DFT results

| crystal | case | functional | remark | atomic-sphere magnetic moment of the Cl at t = 82.37 fs [μ_B] |
|---|---|---|---|---|
| α-Al₂O₃(0001) originally bare, then O → 2 Cl substitution at 2.9 per nm² | recoil ejection of Cl from the surface, Cl atom 0.24 Å below the topmost atom, with 2 Cl-Al bonds to the surface, 7.816 eV recoil along the outward surface normal, 1.37 nm² cell, 0 K, single trajectory | r²SCAN molecular dynamics | the fragment may still share charge with the slab where its flight was stopped | 0.17 |